Calculations on delafossite CuAlO2 (R-3m) (+2% uniaxial strain parallel to [1-100]) with PET-OMAD-S+D3(BJ) (machine-learned potential) yield an energy relative to the unstrained cell of 3.259 meV/atom and a uniaxial stress, positive in tension of 5.283 GPa.

Calculations on TaSeS (P-3m1) with DFT-LDA yield a density of states within about 0.4 eV of the Fermi level of 0.500 states/eV per atom.

With r2SCAN meta-GGA, we obtain for Ru2MoCrN4 (P-6m2) a calculated band gap of 0.0 eV.

With SevenNet-l3i5 (machine-learned potential), we obtain for Mn3Pt2PdNi6 (Pmm2) (remark: without LO-TO splitting) a top optical phonon of 256 cm-1.

With HSE06 hybrid DFT, we obtain for FrRbNaSb (P-3m1) a bulk modulus of 10 GPa.

With HSEsol, we obtain for Mg3Hg2Se5 (I-4m2) a calculated smallest direct gap of 1.324 eV.

With r2SCAN meta-GGA, we obtain for Si3CS8 (C2) a volume of 24 Å³/atom.

Calculations on Hf5MoNi4 (P4/mmm) with HISS yield a volume of 16 Å³/atom.

With DFT (PBEsol), we obtain for LiSnCl3 (P1) a shear modulus (Hill average) of 5.12 GPa, a Young's modulus (Hill average) of 13.62 GPa, a Poisson's ratio (Hill average) of 0.330, a longitudinal speed of sound in a polycrystal of 2.679 km/s and a transverse speed of sound in a polycrystal of 1.350 km/s.

Calculations on ScAuSn (Pnma) with HSEsol (remark: doubtful: it includes the strain energy of another functional's geometry) yield an energy relative to the P-62m structure of 16.53 meV/atom.

Calculations on Cu3AuLi6 (C2) with SevenNet-l3i5 (machine-learned potential) yield an energy of formation of -0.1 eV/atom.

With rVV10, we obtain for HfZr3Se12 (Cm) (+3% uniaxial strain along [010]) a volume of 25 Å³/atom.

With rev-vdW-DF2, we obtain for AlBN2 (Pmm2) (at 4 GPa) a mean electron mass of 0.64 m_e.

With DFT (PBEsol), we obtain for Mg2HgSe2Te (Cm) a bulk modulus of 45 GPa.

Calculations on Cs2PtCl4IBr (I4mm) with DFT (PBEsol) yield a hole mass (harmonic mean over directions) of 1.081 m_e.

With r2SCAN meta-GGA, we obtain for MoCr7 (I4/mmm) (at 6 GPa) a volume of 12 Å³/atom.

With r²SCAN+rVV10, we obtain for C6H14N8NiO2 (P2_1/c) (at 8 GPa) a calculated smallest direct gap of 1.395 eV.

Calculations on Ni5AlAs (P4/mmm) with PET-OMat-S (machine-learned potential) yield a shear modulus (Hill average) of 74.28 GPa, a Young's modulus (Hill average) of 194.8 GPa, an elastic constant C11 of 236.1 GPa, an elastic constant C12 of 131.2 GPa, an elastic constant C13 of 146.0 GPa and an elastic constant C33 of 228.2 GPa.

Calculations on CoZr4N5 (I4/m) (FM state) with vdW-DF2 yield a density of states within about 0.4 eV of the Fermi level of 0.303 states/eV per atom, a spin polarisation near the Fermi level of -12.34 % and a largest spin moment on one atom of 1.985 μB.

With DD-RSH-CAM, we obtain for Ni3ZnO7 (R-3) (biaxially strained by -1% in the (0001) plane) a calculated band gap of 3.2 eV.

Calculations on TaS2 (R-3m) (at 4 GPa) with M06-SX yield a density of states within about 0.2 eV of the Fermi level of 0.321 states/eV per atom and a mean Fermi velocity of 7.892 10⁵ m/s.

With rVV10, we obtain for Sn4SSe6Te (P3m1) (+4.5% uniaxial strain parallel to [11-20]) a density of states within about 0.4 eV of the Fermi level of 0.292 states/eV per atom, an energy relative to the unstrained cell of 9.881 meV/atom and a uniaxial stress, positive in tension of 2.403 GPa.

Calculations on Sr2LaTaO6 (C2/m) (ε_biax = -3% in the (001) plane, all other strains zero) with MACE-MPA-0 (machine-learned potential) yield an energy relative to the unstrained cell of 23.70 meV/atom and a mean in-plane stress, positive in tension of -8.632 GPa.

With r2SCAN meta-GGA, we obtain for HfPtNi4 (F-43m) (shear strain of +1.12% between the [001] and [110] directions) a mean distance to the nearest neighbour of 2.485 Å, a shortest distance from Hf to its first shell of neighbours of 2.765 Å and a longest distance from Hf to its first shell of neighbours of 2.913 Å.

Calculations on MnRh5Cu2 (I4/mmm) with r2SCAN meta-GGA yield a volume of 13 Å³/atom.

Calculations on TaPd6Al (P4/mmm) (+2% uniaxial strain parallel to [001]) with HSE12s yield a density of states within about 0.2 eV of the Fermi level of 0.124 states/eV per atom.

Calculations on PtCu5 (Cmmm) (at 5 GPa) with AM05 yield a volume of 12 Å³/atom.

Calculations on fcc Au (biaxially strained by +1.5% in the (111) plane) with r2SCAN meta-GGA (remark: doubtful) yield an energy relative to the unstrained cell of 0.727 meV/atom.

With r2SCAN meta-GGA, we obtain for ZrTiCo2 (P42/mmc) an energy of formation of -0.4 eV/atom.

Calculations on Ge4RuP4 (P1) (-2.25% uniaxial strain along [100], other dimensions held) with MVS yield a hole mass (harmonic mean over directions) of 0.992 m_e.

Calculations on Mn2CoN (P-6m2) (at the lattice parameters of Mn2IrN) with r2SCAN meta-GGA yield a mean distance to the nearest neighbour of 2.138 Å and a mean distance from the Co site to its 12 nearest neighbours of 2.581 Å.

Calculations on SrGeF6 (R-3) with DFT-LDA (remark: doubtful: it relaxed to a cell whose proportions differ from the given one's by over 8%; without LO-TO splitting) yield a top optical phonon of 603 cm-1.